Calculated properties

At the r2SCAN with HSE06 band edges level, the point defect W_Al in CuAu-ordered AlGaAs2 (an ordered alloy) (remark: such peaks were too low in GaN) shows a luminescence band maximum for radiative capture of a hole by the defect with charge 0 of 1.03 eV.
According to PBE0-D3(BJ)/SMD//B3LYP-D4 with no outer waters, the aqueous conversion of [Zr(C3H2O4)(OH)2(H2O)3] (distorted pentagonal bipyramidal, singlet, ligand bound by 2 carboxyl O) to [Zr(C3H2O4)(OH)2(H2O)2] (octahedral, singlet, ligand bound by 2 carboxyl O) (balanced by liquid water; ligand, in any protonation state: malonate) (remark: not checked against measurements) has a standard free energy change ΔG° at 25 °C of -13.6 kJ mol⁻¹.
At the TASK on r2SCAN geometries level, monoclinic Ga2O3 (β phase, C2/m) with a substitutional Hf density of 9.5×10²⁰/cm³ (2.5% of the Ga lattice sites) (periodic array of neutral dopants, site beside 6 O, at the undoped r2SCAN lattice, no spin-orbit coupling) (remark: not checked against measurements) shows a ΔE_VBM (doped minus undoped, host cores aligned) of -0.041 eV, a retained spectral weight at the valence band maximum (VBM) of 96 %, a projection of the VBM state onto Hf of 0.0 %, an E_C(doped) − E_C(undoped) with the host cores aligned of 0.003 eV, a retained spectral weight at the conduction band minimum (CBM) of 98 % and a Hf contribution to the conduction band minimum of 0.6 %.
At the ωB97M-V//ωB97X-D3(BJ) level, gaseous GeClI (name: chloroiodogermylene) shows an energy of the optimised cation relative to the vertically ionised molecule of -0.18 eV and an energy of the optimised anion relative to the vertically formed anion of -0.27 eV.
At the PBEsol + Landauer transport level, the Σ27 (115)[1-10] symmetric tilt grain boundary in CsCl-type RuAl (remark: the same calculation in r2SCAN missed its lab check on pure metals' clean boundaries; its magnetic state is unsure) shows a spin-up areal resistance of 1.40 fΩ m² and a spin-resolved specific resistance (spin down) of 1.40 fΩ m².
According to RPBE on rescaled r2SCAN geometries, one additional F atom incorporated in an amorphous TiN matrix (in one cell, at the highest saddle of the easiest endless path, with nearby atoms Ti 1.94, Ti 2.05, N 2.16, Ti 2.25 Å away, without zero-point energy) (remark: not checked against measurements; a cell of the glass isn't fully settled; for H in metallic glasses such barriers are mostly above the measured ones; a learned potential made the glass) has a per-atom permeation barrier relative to gaseous F2 of -0.73 eV.
At the HSE06 on r2SCAN geometries level, a Zn atom (bonded to 4 O at 1.90 to 2.05 Å) in a-InGaZnO (In:Ga:Zn = 4:2:3) (defect-free, quenched sample 1) (remark: such values missed their lab check; a learned potential made the glass) shows a ⁶⁷Zn NMR quadrupolar coupling parameter C_Q of 23.3 MHz.
According to HSE06 on r2SCAN geometries, an O atom (bonded to 4 In; 3.48 Å from the defect) at interstitial H (charge -1; as H on metal; nearest metals In at 1.9 Å, In at 1.9 Å, In at 2.7 Å, In at 2.7 Å and In at 3.4 Å) in In2O3 (amorphous) (remark: such values missed their lab check; a learned potential made the glass; usually not the lowest form at this charge; includes a lasting rearrangement of the glass) has a C_Q(¹⁷O) of -2.79 MHz.
At the r2SCAN+rVV10 level, the reaction MoO2Cl2 → MoOCl2* + O* on bare Ru(10-10) (0.92 nm² cell) (remark: this method missed its lab check on barriers; a higher saddle may lie on the way; r2SCAN+rVV10's magnetism here may be an artefact) shows a transition-state energy relative to the adsorbed state of 0.66 eV and an apparent activation energy relative to the separated reactants of -4.12 eV.
At the CCSD(T) with measured sublimation enthalpies level, the reaction MoCl4(g) + 2/3 Al(CH3)3(g) → Mo(s) + 2/3 AlCl3(g) + 2 CH3Cl(g) shows a Δ_rH(298 K) of -2.11 eV.
At the ωB97M-V without VV10//ωB97X-D3(BJ) level, gaseous InH3(NHMe2) (name: (dimethylamine)trihydridoindium) shows a μ of 4.67 D.
According to ωB97X-D3(BJ), gaseous CoI2⁻ (triplet, anion of: cobalt diiodide) has a Hirshfeld partial charge on cobalt of -0.11 e, a Hirshfeld net atomic charge on each iodine of -0.45 e, a Hirshfeld spin population on the Co atom of 1.94 and a Hirshfeld spin population on each I atom of 0.03.
According to r2SCAN+rVV10, one potassium atom on an unsupported 1T-phase HfSe2 monolayer with one selenium vacancy on the upper side (where it lands from above) (remark: this method missed its lab check) has a z coordinate relative to the sheet's mid-plane of 3.11 Å.
At the DD-PBE0 on r2SCAN geometries level, an extra Ru atom in amorphous Ta2O5 (charge +3, mean over cells) (remark: not checked against measurements; a learned potential made the glass; a lower path may be missing) shows a migration barrier over 10 Å from the lowest-energy site of 2.43 eV.
At the harmonic transition-state theory on rev-vdW-DF2 level, bond scission in CCCC* to give CCC* and C* on the RhSi(011) slab terminated by Si atoms (structure type MnP, bulk cell with b < a < c) (remark: this method missed its lab check on barriers) shows a log10 k_f(200 °C) in s⁻¹ of -9.4, a log10 k_f(300 °C) in s⁻¹ of -5.6, a log10 k_f(400 °C) in s⁻¹ of -2.9 and a log10 of the reverse rate coefficient in s⁻¹ per surface site at 300 °C, for unit coverages of the reacting species of 5.3.
At the r²SCAN level, Sn on Hf's site in monoclinic HfO2 (space group P21/c) (net spin 0 μB at charge 0 and 1 μB at charge -1) (remark: one charge is never the lowest (negative U); the host also self-traps holes; such values missed their lab check) shows an emission linewidth at 0 K for hole capture by the -1 charge state of 0.61 eV.
At the PBE0-D3(BJ) on r2SCAN+rVV10 geometries level, the reaction Si-H + H2O → Si-OH + H2 of one molecule with one Si-H bond in hydrogenated amorphous silicon carbide (SiC:H) with 42% H (modelled as Si40C44H60) (at one 1.49 Å bond picked for a low transition state, with the attacked Si bonded to H at 1.49, C at 1.85, C at 1.93 and C at 1.97 Å, and the leaving H to 1 Si) (remark: barely checked against measurements; the glass is a bond-switching model; probably about 0.2 eV too low, to judge by coupled cluster on molecules) shows an energy of the transition state with respect to the separated reactants (free molecule and glass) of 1.29 eV and a barrier to reaction from the molecule's energetically most favourable state beside the bond of 1.50 eV.
At the r2SCAN+rVV10//rev-vdW-DF2 level, the reaction CuCl* → Cu* + Cl* on Al-terminated θ-CuAl2(001) (remark: this method puts whole depositions too far uphill; the surface itself rearranges) shows a reaction energy with each species adsorbed separately of -0.06 eV.
At the scalar-relativistic Hartree-Fock level, an isolated pair of neutral Tc and Te atoms (lowest electronic state found, relative to the separate atoms) (remark: not checked against measurements) shows a potential energy of interaction with the atoms 0.35 Å apart of 8639.0 eV, a potential energy of interaction with the atoms 0.4 Å apart of 5948.8 eV, a potential energy of interaction with the atoms 0.45 Å apart of 4288.7 eV, a potential energy of interaction with the atoms 0.5 Å apart of 3193.2 eV, a potential energy of interaction with the atoms 0.6 Å apart of 1837.2 eV and a potential energy of interaction with the atoms 0.7 Å apart of 1062.2 eV.
According to binary-encounter-Bethe (BEB) theory on Hartree-Fock orbitals with an ωB97M-V threshold, gaseous ReO3Cl (name: chlorotrioxorhenium) (remark: not checked against measurements; Hartree-Fock's electronic state may differ from DFT's) has an electron collisional ionisation rate coefficient in a Maxwellian plasma with kT_e = 2 eV of 6.5e-17 m³/s, an electron collisional ionisation rate coefficient in a Maxwellian plasma with kT_e = 3 eV of 8.2e-16 m³/s, an electron collisional ionisation rate coefficient in a Maxwellian plasma with kT_e = 5 eV of 7.5e-15 m³/s and an electron collisional ionisation rate coefficient in a Maxwellian plasma with kT_e = 10 eV of 5.1e-14 m³/s.
At the r²SCAN level, an O atom (neighbours Ga at 2.08 Å (which has 4 O), In at 2.10 Å (5 O), In at 2.14 Å (5 O), In at 2.35 Å (6 O); 2.44 Å from the defect) at an O vacancy holding two H (charge +1; as two H on metals; the missing O was bonded to 1 In, 1 Ga and 1 Zn; nearest metals Zn at 1.7 Å, Ga at 2.0 Å, In at 2.3 Å, Ga at 2.8 Å and Zn at 3.6 Å) in amorphous In-Ga-Zn oxide (In:Ga:Zn = 2:1:1) (remark: a learned potential made the glass; the structure isn't a minimum in HSE06; this form is never the stable one in HSE06) shows a ¹⁷O Fermi contact term of -21.9 MHz, a smallest-magnitude principal component of the oxygen-17 hyperfine interaction of -10.2 MHz, a principal value of A(¹⁷O) with the second-largest magnitude of -10.3 MHz and a ¹⁷O hyperfine principal value (largest in magnitude) of -45.0 MHz.
At the HSE06//r2SCAN+rVV10 level, the removal of one surface atom as SiF4(g) on Si0.5Ge0.5(100)-(2×1), with one H on each dimer atom, after adsorbing 3.3 HF per nm² (1.23 nm² cell) (remark: not checked against measurements; a rebuilt layer, which a real surface needn't reach; an upper bound; one random arrangement of the alloy) shows a minimum removal energy over the sites sampled, any ligands coming from the surface of 1.34 eV.
At the ωB97M-V//ωB97X-D3(BJ) level, the gas-phase dissociation CH2FCF2⁻ (in loosely held pieces) → CF2⁻ + CH2F (parent molecule: 1,1,2-trifluoroethyl radical) (remark: not checked against measurements) shows an energy of dissociation at 0 K of 4.39 eV.
At the r2SCAN ΔSCF on HSE06 geometries level, a Zn atom (bonded to 5 O at 1.95 to 2.22 Å; 2.0 Å into the amorphous In3GaZn2O8 from the interface) in a stack of bilayer of a-Al2O3 on top of a-In3GaZn2O8 (remark: atoms' shifts narrowly missed their lab check; one small model of the interface) shows a Zn 2p BE shift (reference: mean peak position inside the amorphous In3GaZn2O8 film) of 0.62 eV.
According to PBEsol at r2SCAN's lattice, the point defect H_i in cubic yttrium sesquioxide (charge +1, C1 symmetry) has a length of the defect's H-O bond of 1.012 Å and a H···O distance from the defect H atom to the nearest acceptor it points toward of 1.821 Å.
At the r2SCAN with spin–orbit coupling + Boltzmann transport with a constant mean free path level, AuLa (space group Cmcm) (r2SCAN structure, axes a < c < b) (remark: the same calculation in r2SCAN missed its lab check; the mean Hall coefficient's sign depends on the scattering that is assumed) shows an ordinary low-field Hall coefficient R_H for B ∥ a at 295 K (negative for electrons) of -0.290 ×10⁻¹⁰ m³/C, a normal Hall coefficient at 295 K (low field along b, negative for n-type conduction) of -0.214 ×10⁻¹⁰ m³/C, a low-field ordinary Hall coefficient R_H at 295 K for B ∥ c of 1.09 ×10⁻¹⁰ m³/C and an ordinary Hall coefficient R_0 in the weak-field limit at 295 K, averaged over directions (negative for electron-like carriers) of 0.197 ×10⁻¹⁰ m³/C.
At the ωB97M-V/SMD//B3LYP-D4 level, the aqueous cleavage of the Si-O bond of SiF2-O in the ring SiF2O(SiH2O)3 (a cluster model of SiO2) by F⁻ (3 further explicit waters, etchant at 1 mol/L, associative path) (remark: this method missed its lab check) shows a relative electronic energy of the pre-reactive complex (separated reactants set to zero) of -62.4 kJ mol⁻¹, an electronic energy of transition state 1 (silicon–fluorine bond formation) referenced to the infinitely separated reactants of -61.5 kJ mol⁻¹, an electronic energy of the first intermediate (adduct) relative to the separated reactants of -100.4 kJ mol⁻¹, an electronic energy of transition state 2, where the silicon–oxygen bond forms, relative to infinitely separated reactants of -77.2 kJ mol⁻¹, an electronic energy of the adduct intermediate IM2 with respect to the separated reactants of -96.5 kJ mol⁻¹ and an electronic energy of TS3 (3 H transfers) relative to the separated reactants of -49.7 kJ mol⁻¹.
At the HSE06 level, an N vacancy near the interface of pseudomorphic Al0.25Ga0.75N on GaN(0001) (4.1 Å into the Al0.25Ga0.75N from interface 2, the N face, (000-1), of GaN against Al0.25Ga0.75N, at a site bonded to 1 Al + 3 Ga) (remark: one site in one model) shows a total spin magnetization in charge state -1 of 0.00 μB and a minimum gallium–gallium separation across the vacancy in the -1 charge state of 2.71 Å.
At the PBE0-D3(BJ)/SMD//B3LYP-D4 level, the aqueous hydrolysis of the germanium model compound Ge(GeH3)2(OH)-GeH3 at the Ge-Ge bond (3 further explicit waters, in pure water, direct path with no adduct) (remark: this method missed its lab check) shows a Gibbs free energy of the reactant complex relative to the separated reactants at 25 °C of 9.3 kJ mol⁻¹, a Gibbs free energy change from the separated reactants to the bond-cleaved intermediate bearing a new group on the central atom at 25 °C of 126.8 kJ mol⁻¹ and a relative free energy of the product complex (PC) at 25 °C, with the sum of the isolated reactants set to zero of 26.8 kJ mol⁻¹.
According to r2SCAN+rVV10, the reaction Si-CH3 + HF → Si-F + CH4 of one molecule with one Si-CH3 bond in amorphous organosilicate dielectric (SiCOH) averaging 0.33 methyl groups per silicon atom (simulated as Si30C10O55H30) (at one 1.83 Å bond picked for a low transition state, with the attacked Si bonded to 3 O and 1 C, and the leaving C to 3 H and 1 Si at angles of 109°, 111° and 113° to the bond, in the product) (remark: the glass is a bond-switching model) has a QTAIM charge of the attacked Si center of 3.28 e and a partial charge (Bader) on the molecule's F of -0.84 e.
At the r2SCAN+rVV10 level, the reaction [C5H9O2]* + Ru(tmm)(CO)3 → [C5H9O2]Ru(tmm)(CO)2* + CO (Ru(tmm)(CO)3 = tricarbonyl(trimethylenemethane)ruthenium) at a full inhibitor layer of pivalic acid (bound by tBuCOOH + OH* → C5H9O2* + H2O; 2.8 per nm²) on amorphous SiO2 with 4.1 OH per nm² (1.45 nm² cell) (remark: an unconfirmed saddle; one patch of a glass that a learned potential made; the slab has a lower form) shows a transition-state Bader charge of the reacting O atom of -1.24 e, a transition-state Bader charge of the reacting Ru atom of 0.88 e and a transition-state Bader charge of the reacting C atom of 1.15 e.
According to HSE06, the point defect Zr_Ga in gallium monophosphide (remark: less sure for a partly filled d or f shell; this method missed its lab check) has a (0/+1) defect level above the top of the valence band of 1.30 eV, a (0/+1) defect level below the bottom of the conduction band of 0.96 eV, a (-1/0) defect level above the top of the valence band of 1.99 eV and a (-1/0) defect level below the bottom of the conduction band of 0.27 eV.